Simulation summary

formula	system	theory	remark	activation barrier relative to the adsorbed state [eV]	transition-state energy vs. reactants at infinite separation [eV]	transition-state energy relative to the final state, E_TS − E_FS [eV]
bare α-quartz SiO2(0001), closed by siloxane bridges	etch step (*O)2SiF2 + H2O(g) → (*O)SiF2(OH) + *OH (H2O breaking the Si-O back bond; once the site has reacted with 2 HF), surface area of 1.44 nm² per cell	HSE06-D3(BJ)//r2SCAN+rVV10	r2SCAN+rVV10 missed its lab check on barriers	1.03	0.76	0.85